Computed values

(110) 180° domain wall in tetragonal BaTiO3, at -0.5% biaxial strain across the polar axis | r2SCAN (remark: not checked against measurements) | difference in polarization between the domains on either side of the wall: 85.8 μC/cm2
the 180° domain wall on (010) in polar orthorhombic (Pca21) ZrO2, with the tetragonal pattern kept and the polar layers in register | PBEsol (remark: not checked against measurements) | ΔP across the wall, with O crossing the cation plane: 132.6 μC/cm2